At the HSE06 hybrid DFT level, Nb incorporated on the Hf sublattice (Nb$_{Hf}$) in baddeleyite-type hafnium(IV) oxide (charge -1, spin 1, about C1 symmetry) shows a net spin magnetization summed over all Hf sites of 0.09 electrons, a net spin magnetization summed over all Nb sites of 1.49 electrons and a net spin magnetization summed over all O sites of 0.42 electrons.